Computed values

* InGaZnO4 (space group R3m) doped with 1.4×10²¹ cm⁻³ Sb on 11.1% of the Zn sites, Ga/Zn layer-ordered crystal, periodic neutral dopants, pristine r2SCAN cell, no SOC: TASK on r2SCAN geometries (remark: not checked against measurements) height of the Fermi level above the conduction band bottom for rigid-band doping of the pure crystal to the same free-electron density 1.249 eV, electronic density of states at EF from the undoped band structure, rigidly filled with the same number of conduction electrons 2.1e+21 per eV per cm³
* baddeleyite-type HfO2, Tc on Hf's site, net spin 1 μB at charge -4 and 0 μB at charge -5: HSE06 (remark: one charge is never the lowest (negative U); the host also self-traps holes; such energies were too low in their lab check) vertical PL energy, valence band hole captured by the defect at q = -5 4.24 eV
* H-covered Si(001)-2×1 with unrebonded SB steps, reaction Cl(g) + H* → HCl(g) (abstraction by a radical) at a surface Si atom at a step's edge, 4.73 nm² cell: HSE06-D3(BJ)//r2SCAN+rVV10 with a ωB97M-V cluster correction (remark: not checked against measurements; other bonds change too) E(separated products) − E(separated reactants) -1.00 eV, reaction energy ΔE, separated reactants → adsorbed products (before desorption) -1.19 eV, desorption energy of the volatile product 0.19 eV
* neutral hydrolysis of the SiF2-Si backbond in water on an edge of the H-capped Si10 cage model of Si(100), neat H₂O, associative path, 3 added explicit H₂O: B3LYP-D4/C-PCM (remark: this method missed its lab check) increase in Gibbs energy at 25 °C across the pair of points setting the barrier in ωB97M-V 78.3 kJ/mol
* first transition state for In–As bond cleavage in In(OH)2(H2O)-AsH2 (InAs cluster model) by H2SO4 in water, 3 further explicit waters, etchant at 1 mol/L, its parts already together, a path on which the metal first binds the new group; at this point: In-O forms: B3LYP-D4/C-PCM (remark: a structure keeps a stray imaginary mode) In–As distance to the leaving group 2.571 Å, absolute value of the imaginary frequency 70 cm⁻¹, In···O distance for the bond being formed 2.952 Å, ∠(forming bond, bond to LG) 100 °
* tetragonal zirconium trialuminide (Al3Zr) (space group I4/mmm), off-center C on the Al site, D0_23-ordered, aluminum site at Wyckoff 4e: RPBE (remark: not checked against measurements) formation energy above that of the most favorable C site, at the Al-rich extreme where the formation energy of a native defect falls to zero 2.09 eV, formation energy above that of the most favorable C site, at the Zr-rich extreme where the formation energy of a native defect falls to zero 1.25 eV, defect formation energy relative to the lowest-energy C site, with chemical potentials halfway between their extremes 1.65 eV
* the aqueous cleavage of the Ge-H bond of Ge(SiH3)(OH)2-H (a cluster model of SiGe) by OH⁻, 3 further explicit waters, etchant at 1 mol/L, associative path: ωB97M-V/SMD//B3LYP-D4 (remark: this method missed its lab check; ωB97M-V's barriers for Ge and SiGe are far above those from measured etch rates) Gibbs energy of activation at 25 °C taken as the largest increase from the reactants or any preceding minimum 86.9 kJ/mol, decadic logarithm of the Eyring–Polanyi rate per bond in s⁻¹ at 25 °C with etchant at 1 mol dm⁻³ -2.4, log_10 of the per-bond second-order Eyring rate constant (M⁻¹ s⁻¹) at 25 °C in the dilute limit -2.4
* CH2CCH2* on the Ni-terminated δ-Ni2Si(100) surface (axes b < a < c): RPBE//rev-vdW-DF2 (remark: the same calculation in rev-vdW-DF2 missed its lab check on binding energies) Gibbs adsorption energy within the harmonic approximation at 200 °C and 10 Pa 0.42 eV, Gibbs adsorption energy within the harmonic approximation at 300 °C and 10 Pa 0.68 eV, Gibbs adsorption energy within the harmonic approximation at 400 °C and 10 Pa 0.94 eV
* InGaZnO4 (amorphous), O vacancy (charge +1; the missing O was bonded to 1 In, 1 Ga and 1 Zn; nearest metals Ga at 1.7 Å, Zn at 2.1 Å, In at 2.2 Å, Zn at 2.8 Å and Zn at 3.0 Å): LAK on r2SCAN geometries (remark: not checked against measurements; a learned potential made the glass; this form is never the stable one in HSE06) second-moment width √M2 of the full In, Ga and H ESR hyperfine envelope 72.8 mT, standard deviation of the full EPR spectrum due to In, Ga and H hyperfine splittings excluding the largest-contributing nucleus 27.5 mT, fractional spin participation ratio in a supercell of approximately 170 atoms 0.047
* crystalline SiGe (F-43m) containing 6.25 B_Si impurities per hundred Si sites (1.5×10²¹ cm⁻³), ordered alloy supercell, periodic charge-neutral doping, pristine r2SCAN lattice constants, SOC not included: r2SCAN (remark: not checked against measurements) position of the L conduction-band minimum relative to Ec before doping 0.421 eV, doping shift ΔEL − ΔEc of the CB valley at L relative to the band edge -0.048 eV
* clean (10-10)-oriented GaN with a lone scandium atom in the closest of the like top-layer sites not bonded to the reaction site, reaction NH3(g) → NH2* + H* (dissociative adsorption; NH2 goes to the Ga atom and H to the N atom) at two bonded surface atoms (bare Ga and bare N), A = 1.32 nm² per surface cell: rev-vdW-DF2//r2SCAN+rVV10 (remark: not checked against measurements) E_rxn (product vs. separated reactants) -2.62 eV
* a Si dangling bond (backed by three O) near the interface of SiO2 on Si0.75Ge0.25(001) strained to Si, 3.6 Å into the amorphous SiO2 from interface 2, total charge +1, reaction: Si-H + H on an anion → bare Si + H2: r2SCAN (remark: one path at one site in one model; only H's modes are counted; the same calculation in HSE06 missed its lab check) ZPE(TS) − ZPE(initial state), H isotope -0.149 eV, zero-point energy correction to the forward activation energy, with deuterium -0.105 eV, change in reverse barrier height due to zero-point energy, H case 0.011 eV, ZPE correction to the reverse activation energy (D) 0.008 eV, zero-point vibrational energy (ZPVE) correction to the energy of reaction, with H -0.160 eV, ΔE_ZPE (reaction, D) -0.113 eV